Calculated properties

Q: What does HSE06 on r²SCAN geometries give for an O atom (bonded to 1 In, 1 Ga and 1 Zn; to 2 In, 1 Ga and 1 Zn without the defect; 3.99 Å from the defect) at an O vacancy holding two H (charge +2; as one H on metal and a hydroxyl; the missing O was bonded to 2 Ga and 1 Zn; nearest metals Ga at 1.8 Å, Zn at 1.9 Å, Ga at 2.4 Å, In at 2.8 Å and Zn at 3.6 Å) in amorphous InGaZnO₄ cooled from the melt at 270 K/ps (remark: such values missed their lab check; a learned potential made the glass; includes a lasting rearrangement of the glass)?
A: The ¹⁷O NMR quadrupolar coupling parameter C_Q is 4.22 MHz.

Task: estimate the LAK on r²SCAN geometries result for an O atom (bonded to 2 In and 1 Ga at 1.82 to 2.23 Å) in amorphous mixed oxide of indium, gallium and zinc in the atomic proportions 2:1:1 (defect-free, quenched sample 1) (remark: such values missed their lab check; a learned potential made the glass).
Answer: ¹⁷O NMR quadrupolar coupling parameter C_Q 4.07 MHz

Q: What does r²SCAN give for an O atom (bonded to 1 In and 2 Ga at 1.86 to 2.25 Å) in amorphous InGaO_x (In/Ga = 3/1) (defect-free, quenched sample 1) (remark: such values missed their lab check; a learned potential made the glass)?
A: The ¹⁷O NMR quadrupolar coupling parameter C_Q is -3.92 MHz and the electric field gradient asymmetry parameter is 0.44.